DFT results

formula	symmetry	case	theory	result
TaVMn2Ir2Al2	P-4m2	neutral Al-on-Mn antisite defect (Al_Mn), 32-atom simulation cell	optB88-vdW	DOS within ~0.4 eV of EF 0.637 states/eV per atom
Rh3Te8	R-3	-	r2SCAN meta-GGA	DOS within ~0.4 eV of EF 0.326 states/eV per atom
ScRhNi4	F-43m	neutral Sc-on-Rh antisite, 24-atom cell	HSE06 hybrid DFT	DOS within ~0.4 eV of EF 0.541 states/eV per atom; spin polarization near EF -52.25 %; net spin magnetisation per cell 8.451 Bohr magnetons; max. atomic spin moment ms 0.733 Bohr magnetons
InGa3AsSb3	R3m	neutral interstitial H (H_i), 32-atom simulation cell	HSE06 hybrid DFT	DOS within ~0.4 eV of EF 0.096 states/eV per atom
Y2Pt4GeSi3	P-4m2	-	DFT (PBEsol)	DOS within ~0.4 eV of EF 0.480 states/eV per atom
Nb5Ni4P4	P-1	Sb substituting for P, 1 in 8	r²SCAN+rVV10	DOS within ~0.4 eV of EF 0.474 states/eV per atom
Sr2PtPd3Si4	C222	neutral interstitial N (N_i), 30-atom simulation cell	SG4	DOS within ~0.4 eV of EF 0.421 states/eV per atom
MnGe2	I4/mcm	-	r²SCAN+rVV10	DOS within ~0.4 eV of EF 0.447 states/eV per atom; spin polarization near EF -15.68 %; max. atomic spin moment ms 2.505 Bohr magnetons